Calculated properties

[VASP (mBJ)] 0.8-micrometre layer of GaAs containing 1 × 10¹⁵ dopant atoms per cubic centimetre: breakdown voltage (BV) = 27.4 V, threshold for impact ionisation by electrons = 2.98 eV, electron drift velocity at the onset of breakdown = 0.498 10⁷ cm/s
[Quantum ESPRESSO (PBE)] 7 µm thick 2H-Al2GaInN4 layer with a doping concentration of 2 × 10¹⁵ cm⁻³: breakdown voltage (BV) = 1730 V, base-10 logarithm of the tunnel current density at breakdown = 3.95 A/cm², field at which the electron impact ionization coefficient reaches 10⁴ cm⁻¹ = 3.15 MV/cm, hole-initiated impact ionisation threshold (E_th,h) = 2.67 eV
[diode avalanche simulation with ionisation coefficients from HSE06-matched PBE bands and PBE phonons] 0.7-micrometre layer of AlAs containing 1 × 10¹⁵ dopant atoms per cubic centimetre: breakdown voltage (BV) = 34.6 V
[VASP (mBJ)] 1.4 µm of Al4AsSb3, doped to 2.2e16 cm⁻³: breakdown voltage (BV) = 42.4 V, threshold for impact ionisation by electrons = 2.79 eV, electron drift velocity at the onset of breakdown = 0.541 10⁷ cm/s
[VASP (mBJ)] 2-micrometre layer of GaP containing 1 × 10¹⁵ dopant atoms per cubic centimetre: breakdown voltage (BV) = 99.9 V, electric field for a hole ionisation coefficient of 10⁴ cm⁻¹ = 0.505 MV/cm
[VASP (mBJ)] 5 µm of 2H-AlGaN2, doped to 1e17 cm⁻³: breakdown voltage (BV) = 1190 V, peak E-field at breakdown = 7.00 MV/cm, base-10 logarithm of the tunnel current density at breakdown = -3.52 A/cm², hole-initiated impact ionisation threshold (E_th,h) = 5.68 eV
[VASP (PBE)] 20 µm wurtzite GaN layer with a doping concentration of 2.8×10¹⁶ cm⁻³: breakdown voltage (BV) = 450 V, base-10 logarithm of the tunnel current density at breakdown = -0.866 A/cm², electron drift velocity at the onset of breakdown = 1.03 10⁷ cm/s
[diode avalanche simulation with ionisation coefficients from HSE06-matched PBE bands and PBE phonons] 1.25-micrometre layer of AlGa3As3P containing 1 × 10¹⁵ dopant atoms per cubic centimetre: breakdown voltage (BV) = 50.7 V
[VASP (mBJ)] 4 µm thick 2H-C layer doped at 1 × 10¹⁶ cm⁻³: breakdown voltage (BV) = 1160 V, electron drift velocity at the onset of breakdown = 1.45 10⁷ cm/s
[VASP (mBJ)] 0.85-micrometre layer of In2AsP containing 1 × 10¹⁵ dopant atoms per cubic centimetre: breakdown voltage (BV) = 33.2 V, base-10 logarithm of the tunnel current density at breakdown = -5.86 A/cm², threshold for impact ionisation by electrons = 3.02 eV, electron drift velocity at the onset of breakdown = 0.459 10⁷ cm/s, electric field for a hole ionisation coefficient of 10⁴ cm⁻¹ = 0.359 MV/cm
[VASP (mBJ)] 10 um 3C-AlGa3N4 with 7E15/cm3 doping: breakdown voltage (BV) = 2310 V, peak E-field at breakdown = 3.01 MV/cm, base-10 logarithm of the tunnel current density at breakdown = -14.7 A/cm², electron drift velocity at the onset of breakdown = 0.845 10⁷ cm/s, hole-initiated impact ionisation threshold (E_th,h) = 4.74 eV
[VASP (PBE)] 9 µm thick 2H-AlN layer with a doping concentration of 2 × 10¹⁵ cm⁻³: breakdown voltage (BV) = 4320 V, base-10 logarithm of the tunnel current density at breakdown = -6.94 A/cm², field at which the electron impact ionization coefficient reaches 10⁴ cm⁻¹ = 5.63 MV/cm, hole-initiated impact ionisation threshold (E_th,h) = 5.59 eV
[diode avalanche simulation with ionisation coefficients from HSE06-matched PBE bands and PBE phonons] 0.8-micrometre layer of In4AsP3 containing 1 × 10¹⁵ dopant atoms per cubic centimetre: breakdown voltage (BV) = 35.5 V
[VASP (PBE)] 1-micrometre layer of AlSb containing 1 × 10¹⁵ dopant atoms per cubic centimetre: breakdown voltage (BV) = 27.4 V, electron drift velocity at the onset of breakdown = 0.610 10⁷ cm/s, electric field for a hole ionisation coefficient of 10⁴ cm⁻¹ = 0.304 MV/cm
[diode avalanche simulation with ionisation coefficients from HSE06-matched PBE bands and PBE phonons] 1.42-micrometre layer of AlGaAsP containing 1 × 10¹⁵ dopant atoms per cubic centimetre: breakdown voltage (BV) = 69.2 V
[VASP (PBE)] 6 µm of 2H-SiC, doped to 1e16 cm⁻³: breakdown voltage (BV) = 689 V, electron drift velocity at the onset of breakdown = 1.17 10⁷ cm/s, hole-initiated impact ionisation threshold (E_th,h) = 3.66 eV
[diode avalanche simulation with ionisation coefficients from HSE06-matched PBE bands and PBE phonons] 1.4 µm of InP, doped to 1.5e16 cm⁻³: breakdown voltage (BV) = 59.6 V
[Quantum ESPRESSO (PBE)] 10 µm of 4H-Ga3InN4, doped to 1e16 cm⁻³: breakdown voltage (BV) = 180 V, base-10 logarithm of the tunnel current density at breakdown = 4.46 A/cm², hole-initiated impact ionisation threshold (E_th,h) = 1.44 eV
[diode avalanche simulation with ionisation coefficients from HSE06-matched PBE bands and PBE phonons] 1.25-micrometre layer of Al3InP4 containing 1 × 10¹⁵ dopant atoms per cubic centimetre: breakdown voltage (BV) = 82.3 V
[VASP (PBE)] 1.1-micrometre layer of AlGaAs2 containing 1 × 10¹⁵ dopant atoms per cubic centimetre: breakdown voltage (BV) = 35.8 V, base-10 logarithm of the tunnel current density at breakdown = -9.24 A/cm², electric field for a hole ionisation coefficient of 10⁴ cm⁻¹ = 0.347 MV/cm
[VASP (PBE)] 0.5 µm of Al3InAs4, doped to 1e15 cm⁻³: breakdown voltage (BV) = 23.0 V, base-10 logarithm of the tunnel current density at breakdown = -9.59 A/cm², threshold for impact ionisation by electrons = 2.66 eV, electron drift velocity at the onset of breakdown = 0.583 10⁷ cm/s
[diode avalanche simulation with ionisation coefficients from HSE06-matched PBE bands and PBE phonons] 1.4-micrometre layer of Ga2AsP containing 1 × 10¹⁵ dopant atoms per cubic centimetre: breakdown voltage (BV) = 58.4 V
[VASP (PBE)] 10 µm zinc-blende Al3GaN4 layer doped at 5×10¹⁶ cm⁻³: breakdown voltage (BV) = 573 V, base-10 logarithm of the tunnel current density at breakdown = -5.68 A/cm², field at which the electron impact ionization coefficient reaches 10⁴ cm⁻¹ = 3.57 MV/cm, electron drift velocity at the onset of breakdown = 0.897 10⁷ cm/s, hole-initiated impact ionisation threshold (E_th,h) = 4.02 eV
[Quantum ESPRESSO (PBE)] 4-µm-thick 4H-Al3GaN4 layer with a doping concentration of 2 × 10¹⁵ cm⁻³: breakdown voltage (BV) = 1550 V, peak E-field at breakdown = 3.96 MV/cm, base-10 logarithm of the tunnel current density at breakdown = -4.69 A/cm², field at which the electron impact ionization coefficient reaches 10⁴ cm⁻¹ = 5.72 MV/cm, electron drift velocity at the onset of breakdown = 0.732 10⁷ cm/s